Calculated properties

1. gallium(III) nitride [P6₃mc], Ga PKA, wurtzite phase, primary knock-on atom with 4 N nearest neighbors, 192-atom simulation cell, T = 0 K, initial velocity along [0.91 -0.22 -0.69 -1], 48° from the vector to a nearest neighbor, aimed 0.9 Å wide of the N atom 4.5 Å ahead, one 29.7 eV recoil event: r2SCAN molecular dynamics time of maximum potential energy 97.5 fs, PKA displacement magnitude Δr at maximum E_pot 3.44 Å, Ga–Ga distance of closest approach in the simulation cell 1.79 Å, Ga–N distance of closest approach in the simulation cell 1.61 Å, N–N distance of closest approach in the simulation cell 2.45 Å